Simulation summary

Compound  Case  Method  Remark  Result
4H-SiC(0001) that is otherwise covered with H  reaction SiCl4(g) → SiCl3* + Cl* (dissociative adsorption) at two neighbouring top atoms (bare Si and bare Si), 0.98 nm² surface cell  r2SCAN+rVV10  not checked against measurements; its electronic state is in doubt  reaction energy (from the separated reactants to the product) -2.66 eV
a-In-Zn-O (cation ratio In:Zn = 1:5)  O atom (bonded to 2 In and 3 Zn; 3.36 Å from the defect) at interstitial H (charge -1; as a hydroxyl; nearest metals Zn at 2.5 Å, Zn at 2.5 Å, Zn at 2.6 Å, Zn at 2.7 Å and In at 2.9 Å)  LAK on r2SCAN geometries  such values missed their lab check; a learned potential made the glass; it may ionize in a larger cell; metals trap two of the electrons, and in HSE06 such forms are almost never as stable as charge +1; includes a lasting rearrangement of the glass  quadrupole coupling C_Q of ¹⁷O -1.65 MHz